orthorhombic ordered Cd0.5Zn0.5S in No. 46, ε_biax = -1.5% in the (100) plane / Stillinger-Weber (force field) / volume 22 Å³/atom